{"compound": "ScFe4Si2", "space_group": "P42/mnm", "system": "(001) slab, 3.7-Å-thick slab", "method": "HSE", "remark": "doubtful: it includes the strain energy of another functional's geometry", "surface energy γ [J/m²]": 1.61}
{"compound": "Al3PAs2", "space_group": "C2", "system": "(100) slab, 11.9-Å-thick slab", "method": "DFT-LDA", "remark": "doubtful: it includes the strain energy of another functional's geometry", "surface energy γ [J/m²]": 0.97}
{"compound": "Y2Co2Zn", "space_group": "Immm", "system": "(100) slab, 4.0-Å-thick slab", "method": "HSE", "remark": "doubtful: it includes the strain energy of another functional's geometry", "surface energy γ [J/m²]": 1.24}
{"compound": "copper(II) molybdate-III", "system": "(010) slab, 14.5-Å-thick slab", "method": "GGA-PBEsol", "remark": "not the ground state", "surface energy γ [J/m²]": 0.81}